First-principles data

formula, case, theory, remark, "EB(Si 2p, with defect) − EB(Si 2p, same atom without defect) [eV]"
SiO2 on Si(001) under 1.5% biaxial tension, Si atom (bonded to 1 H at 1.68 Å and 4 Si at 2.35 to 2.51 Å; bonded to the added H; 7.8 Å into the Si from the interface) at interstitial H (charge -1; 8.8 Å into the Si from the interface) in a stack, r2SCAN ΔSCF on HSE06 geometries, atoms' shifts narrowly missed their lab check; one small model of the interface; the frozen core made Si's shifts 12% too large in test molecules, -0.46